Computed values

We ran r²SCAN+SOC on the (11-20) facet of intermetallic CaPdCuGa in R3m (17.1 Å film) and found that its average DOS within approximately ±0.2 eV of the Fermi level is 0.462 states/eV per atom.
When the (100) surface of LaYBi in P4/nmm (9.2 Å film) is calculated with HSE06, the average DOS within approximately ±0.2 eV of the Fermi level is 0.898 states/eV per atom.